Simulation summary

We ran r²SCAN+rVV10 on the reaction Mg-O + HF → Mg-F + H-O of one molecule with one Mg-O bond in amorphous CaMgSi2O6 (at one 2.14 Å bond picked as typical, with the attacked Mg bonded to 4 O, and the leaving O to 1 Si and 3 Mg at angles of 88°, 116° and 133° to the bond, before the molecule comes) (remark: a learned potential made the glass) and found that its Bader charge of the attacked Mg is 1.70 e and its Bader charge of the leaving O is -1.65 e.
We ran r²SCAN+rVV10 on the reaction Mg-O + HF → Mg-F + H-O of one molecule with one Mg-O bond in MgAl₂O₄ in non-crystalline form (at one 1.96 Å bond picked for a low transition state, with the attacked Mg bonded to 5 O, and the leaving O to 2 Al and 1 Mg at angles of 109° and 133° to the bond, before the molecule comes) (remark: a learned potential made the glass) and found that its Bader charge of the attacked Mg is 1.69 e and its Bader charge of the leaving O is -1.66 e.